{"formula": "amorphous In-Zn oxide (In:Zn = 5:1)", "case": "O atom (bonded to 3 In at 2.10 to 2.15 Å), defect-free, quenched sample 1", "xc": "r²SCAN", "remark": "such values missed their lab check; a learned potential made the glass", "¹⁷O C_Q [MHz]": 5.38, "asymmetry parameter of the nuclear quadrupole interaction": 0.35}
{"formula": "amorphous InGaZnO4", "case": "O atom (bonded to 1 In and 2 Ga; 2.45 Å from the defect) at interstitial H (charge -1; as a hydroxyl; nearest metals In at 2.6 Å, Zn at 2.6 Å, Ga at 2.7 Å, Ga at 2.8 Å and In at 3.0 Å)", "xc": "r²SCAN", "remark": "such values missed their lab check; a learned potential made the glass; metals trap two of the electrons, and in HSE06 such forms are almost never as stable as charge +1; includes a lasting rearrangement of the glass", "¹⁷O C_Q [MHz]": 5.95, "asymmetry parameter of the nuclear quadrupole interaction": 0.66}
{"formula": "amorphous oxide of Ga and Zn in the atomic ratio 1:2", "case": "O atom (bonded to 3 Zn; 3.43 Å from the defect) at an O vacancy (charge +2; the missing O was bonded to 1 Ga and 2 Zn; nearest metals Zn at 2.1 Å, Ga at 2.5 Å, Zn at 2.5 Å, Ga at 2.6 Å and Ga at 3.7 Å)", "xc": "LAK on r2SCAN geometries", "remark": "such values missed their lab check; a learned potential made the glass; the sign means little, as η is near 1", "¹⁷O C_Q [MHz]": -3.01}
{"formula": "In-Ga-Zn oxide (amorphous, 10:1:1 metal atomic ratio)", "case": "O atom (bonded to 3 In and 1 Zn; 3.98 Å from the defect) at an O vacancy holding two H (charge 0; as two H on metals; the missing O was bonded to 3 In and 1 Zn; nearest metals In at 2.1 Å, In at 2.2 Å, Zn at 2.3 Å, In at 3.1 Å and In at 3.2 Å)", "xc": "LAK on r2SCAN geometries", "remark": "such values missed their lab check; a learned potential made the glass; the sign means little, as η is near 1", "¹⁷O C_Q [MHz]": 1.35}
{"formula": "amorphous oxide of In and Ga in the atomic ratio 3:1", "case": "O atom (bonded to 3 In and 1 Ga; 3.67 Å from the defect) at interstitial H (charge -1; as a hydroxyl; nearest metals In at 2.6 Å, In at 2.7 Å, In at 2.8 Å, In at 2.9 Å and In at 3.1 Å)", "xc": "HSE06 on r2SCAN geometries", "remark": "such values missed their lab check; a learned potential made the glass; it may ionize in a larger cell; metals trap two of the electrons, and in HSE06 such forms are almost never as stable as charge +1", "¹⁷O C_Q [MHz]": 3.52}
{"formula": "In-Ga-Zn oxide (amorphous, 1:1:4 metal atomic ratio)", "case": "O atom (bonded to 1 In, 2 Ga and 1 Zn; 2.76 Å from the defect) at an O vacancy (charge 0; the missing O was bonded to 1 Ga and 3 Zn; nearest metals Zn at 1.5 Å, Ga at 1.6 Å, Zn at 2.2 Å, Zn at 2.6 Å and Zn at 2.8 Å)", "xc": "r²SCAN", "remark": "such values missed their lab check; a learned potential made the glass; includes a lasting rearrangement of the glass", "¹⁷O C_Q [MHz]": -1.07, "asymmetry parameter of the nuclear quadrupole interaction": 0.48}
{"formula": "In-Ga-Zn oxide (amorphous, 1:3:6 metal atomic ratio)", "case": "O atom (bonded to 2 In and 1 Zn; 3.18 Å from the defect) at an O vacancy holding two H (charge +2; as one H on metal and a hydroxyl; the missing O was bonded to 1 Ga and 3 Zn; nearest metals Ga at 1.8 Å, Zn at 2.1 Å, Zn at 2.3 Å, Zn at 2.8 Å and Zn at 3.3 Å)", "xc": "r²SCAN", "remark": "such values missed their lab check; a learned potential made the glass; the structure isn't a minimum in HSE06", "¹⁷O C_Q [MHz]": 5.98, "asymmetry parameter of the nuclear quadrupole interaction": 0.27}
{"formula": "Ga₂O₃ in the amorphous state", "case": "O atom (bonded to 3 Ga at 1.86 to 1.96 Å) (the lower in coupling of 2 such), sample 3, generated by quenching, no defect introduced", "xc": "r2SCAN with semicore states", "remark": "such values missed their lab check; a learned potential made the glass", "¹⁷O C_Q [MHz]": 4.95}
{"formula": "amorphous oxide of In and Zn in the atomic ratio 1:3", "case": "O atom (bonded to 1 In and 3 Zn; 3.03 Å from the defect) at an O vacancy holding two H (charge 0; as two H on metals; the missing O was bonded to 1 In and 3 Zn; nearest metals Zn at 1.9 Å, Zn at 2.1 Å, Zn at 2.2 Å, In at 2.3 Å and Zn at 3.0 Å)", "xc": "HSE06 on r2SCAN geometries", "remark": "such values missed their lab check; a learned potential made the glass", "¹⁷O C_Q [MHz]": -1.65}
{"formula": "In-Ga-Zn oxide (amorphous, 1:2:1 metal atomic ratio)", "case": "O atom (bonded to 1 In, 1 Ga and 2 Zn; to 1 Ga and 2 Zn without the defect; 3.78 Å from the defect) at an O vacancy holding one H (charge -1; as H on metal; the missing O was bonded to 1 In, 2 Ga and 1 Zn; nearest metals Zn at 1.8 Å, In at 2.2 Å, Ga at 2.4 Å, Ga at 3.1 Å and Zn at 3.4 Å)", "xc": "HSE06 on r2SCAN geometries", "remark": "such values missed their lab check; a learned potential made the glass; it may ionize in a larger cell; metals trap two of the electrons, and in HSE06 such forms are almost never as stable as charge +1", "¹⁷O C_Q [MHz]": 3.95}
{"formula": "In-Ga-Zn oxide (amorphous, 1:3:2 metal atomic ratio)", "case": "O atom (bonded to 1 In, 1 Ga and 1 Zn; 3.31 Å from the defect) at an O vacancy (charge 0; the missing O was bonded to 3 In and 1 Ga; nearest metals Ga at 1.7 Å, In at 2.2 Å, In at 2.5 Å, In at 2.6 Å and Zn at 3.1 Å)", "xc": "r²SCAN", "remark": "such values missed their lab check; a learned potential made the glass", "¹⁷O C_Q [MHz]": 5.71, "asymmetry parameter of the nuclear quadrupole interaction": 0.46}
{"formula": "amorphous oxide of In and Ga in the atomic ratio 1:1", "case": "O atom (bonded to 3 In and 1 Ga; 3.00 Å from the defect) at an O vacancy (charge 0; the missing O was bonded to 1 In and 2 Ga; nearest metals Ga at 1.6 Å, In at 1.6 Å, Ga at 2.7 Å, Ga at 3.0 Å and In at 3.2 Å)", "xc": "r²SCAN", "remark": "such values missed their lab check; a learned potential made the glass", "¹⁷O C_Q [MHz]": -2.57, "asymmetry parameter of the nuclear quadrupole interaction": 0.43}
{"formula": "amorphous oxide of Ga and Zn in the atomic ratio 1:1", "case": "O atom (bonded to 1 Ga and 3 Zn; 3.14 Å from the defect) at an O vacancy (charge 0; the missing O was bonded to 3 Ga; nearest metals Ga at 1.5 Å, Ga at 1.7 Å, Ga at 2.7 Å, Zn at 3.1 Å and Zn at 3.2 Å)", "xc": "HSE06 on r2SCAN geometries", "remark": "such values missed their lab check; a learned potential made the glass", "¹⁷O C_Q [MHz]": 2.18}
{"formula": "In-Ga-Zn oxide (amorphous, 2:2:1 metal atomic ratio)", "case": "O atom (bonded to 2 In and 1 Zn; 1.74 Å from the defect) at interstitial H (charge +1; as a hydroxyl; nearest metals Ga at 2.3 Å, Zn at 2.5 Å, Zn at 2.9 Å, In at 3.0 Å and In at 3.1 Å)", "xc": "HSE06 on r2SCAN geometries", "remark": "such values missed their lab check; a learned potential made the glass", "¹⁷O C_Q [MHz]": 3.09}
{"formula": "In-Ga-Zn oxide (amorphous, 3:1:2 metal atomic ratio)", "case": "O atom (bonded to 1 In and 3 Zn; 3.02 Å from the defect) at an O vacancy (charge 0; the missing O was bonded to 1 In, 1 Ga and 2 Zn; nearest metals Ga at 1.7 Å, In at 1.9 Å, Zn at 2.4 Å, Zn at 2.9 Å and Zn at 2.9 Å)", "xc": "r²SCAN", "remark": "such values missed their lab check; a learned potential made the glass; includes a lasting rearrangement of the glass", "¹⁷O C_Q [MHz]": 4.62, "asymmetry parameter of the nuclear quadrupole interaction": 0.22}
{"formula": "In-Ga-Zn oxide (amorphous, 2:1:1 metal atomic ratio)", "case": "O atom (bonded to 3 In and 1 Zn at 1.94 to 2.19 Å), sample 2, generated by quenching, no defect introduced", "xc": "LAK on r2SCAN geometries", "remark": "such values missed their lab check; a learned potential made the glass", "¹⁷O C_Q [MHz]": -1.61}
{"formula": "In-Ga-Zn oxide (amorphous, 5:1:3 metal atomic ratio)", "case": "O atom (bonded to 3 In and 1 Zn; 2.71 Å from the defect) at interstitial H (charge -1; as H on metal; nearest metals Zn at 1.6 Å, Zn at 1.7 Å, Zn at 2.9 Å, In at 2.9 Å and Ga at 3.0 Å)", "xc": "r²SCAN", "remark": "such values missed their lab check; a learned potential made the glass; usually not the lowest form at this charge", "¹⁷O C_Q [MHz]": -1.33, "asymmetry parameter of the nuclear quadrupole interaction": 0.86}
{"formula": "In-Ga-Zn oxide (amorphous, 3:1:1 metal atomic ratio)", "case": "O atom (bonded to 4 In; 3.67 Å from the defect) at an O vacancy (charge 0; the missing O was bonded to 1 In and 2 Ga; nearest metals Ga at 1.6 Å, In at 1.7 Å, Ga at 2.4 Å, Zn at 2.6 Å and In at 3.4 Å)", "xc": "LAK on r2SCAN geometries", "remark": "such values missed their lab check; a learned potential made the glass", "¹⁷O C_Q [MHz]": -1.56}
{"formula": "In-Ga-Zn oxide (amorphous, 5:1:6 metal atomic ratio)", "case": "O atom (bonded to 2 In and 2 Zn; 3.60 Å from the defect) at an O vacancy (charge 0; the missing O was bonded to 3 In; nearest metals In at 1.3 Å, In at 2.2 Å, In at 3.0 Å, Zn at 3.3 Å and In at 3.3 Å)", "xc": "r²SCAN", "remark": "such values missed their lab check; a learned potential made the glass; includes a lasting rearrangement of the glass", "¹⁷O C_Q [MHz]": -1.16, "asymmetry parameter of the nuclear quadrupole interaction": 0.82}
{"formula": "In-Ga-Zn oxide (amorphous, 1:1:2 metal atomic ratio)", "case": "O atom (bonded to 1 In, 1 Ga and 1 Zn at 1.82 to 2.17 Å), sample 1, generated by quenching, no defect introduced", "xc": "r²SCAN", "remark": "such values missed their lab check; a learned potential made the glass", "¹⁷O C_Q [MHz]": 5.43, "asymmetry parameter of the nuclear quadrupole interaction": 0.20}
{"formula": "In-Ga-Zn oxide (amorphous, 2:3:1 metal atomic ratio)", "case": "O atom (bonded to 2 In and 1 Ga; 3.89 Å from the defect) at interstitial H (charge -1; as H on metal; nearest metals Ga at 1.5 Å, Ga at 1.9 Å, Ga at 3.1 Å, Ga at 3.6 Å and In at 3.8 Å)", "xc": "r²SCAN", "remark": "such values missed their lab check; a learned potential made the glass; usually not the lowest form at this charge; includes a lasting rearrangement of the glass", "¹⁷O C_Q [MHz]": 4.08, "asymmetry parameter of the nuclear quadrupole interaction": 0.69}
{"formula": "amorphous oxide of Ga and Zn in the atomic ratio 2:1", "case": "O atom (bonded to 3 Zn; to 1 Ga and 3 Zn without the defect; 2.31 Å from the defect) at an O vacancy holding one H (charge +1; as H on metal; the missing O was bonded to 2 Ga and 2 Zn; nearest metals Ga at 1.8 Å, Zn at 2.1 Å, Ga at 2.4 Å, Zn at 2.6 Å and Ga at 3.4 Å)", "xc": "LAK on r2SCAN geometries", "remark": "such values missed their lab check; a learned potential made the glass", "¹⁷O C_Q [MHz]": 4.77}
{"formula": "amorphous In-Zn oxide (In:Zn = 2:1)", "case": "O atom (bonded to 4 In; 3.86 Å from the defect) at an O vacancy (charge 0; the missing O was bonded to 2 In and 2 Zn; nearest metals In at 1.7 Å, Zn at 2.2 Å, In at 2.4 Å, Zn at 2.6 Å and Zn at 3.3 Å)", "xc": "LAK on r2SCAN geometries", "remark": "such values missed their lab check; a learned potential made the glass", "¹⁷O C_Q [MHz]": 3.35}
{"formula": "amorphous In-Zn oxide (In:Zn = 1:1)", "case": "O atom (of a hydroxyl; neighbours Zn at 1.96 Å (which has 4 O), Zn at 2.03 Å (5 O), Zn at 2.04 Å (4 O); H at 1.031 Å; 1.03 Å from the defect) at interstitial H (charge -1; as a hydroxyl; nearest metals Zn at 2.5 Å, Zn at 2.6 Å, Zn at 2.7 Å, In at 2.8 Å and Zn at 3.0 Å)", "xc": "HSE06 on r2SCAN geometries", "remark": "such values missed their lab check; a learned potential made the glass; it may ionize in a larger cell; metals trap two of the electrons, and in HSE06 such forms are almost never as stable as charge +1; includes a lasting rearrangement of the glass", "¹⁷O C_Q [MHz]": -2.93, "asymmetry parameter of the nuclear quadrupole interaction": 0.49}